Simulation summary

Calculations on ordered Cu$_2$Zn$_{0.5}$Cd$_{0.5}$GeS$_2$Te$_2$ (P1) with MS2 (remark: doubtful: it includes the strain energy of another functional's geometry) yield an energy of mixing from Cu2CdGeS2Te2 and Cu2ZnGeS2Te2 in the C2 structure of 3.557 meV/atom.